- CuGePS (space group R3m), pair: Cu Ge: a learned potential lowest two-atom swap energy from a machine-learned potential (MLIP-relaxed cells, no DFT relaxation) 1.24 eV, E(lowest other ordering) − E(crystal) from an ML potential (ML-relaxed cells without DFT relaxation, smallest cells only unless clearly negative in another) 111 meV atom⁻¹
- Sc8InS4 (space group I4/m), pair: In S: a learned potential lowest two-atom swap energy from a machine-learned potential (MLIP-relaxed cells, no DFT relaxation) 4.46 eV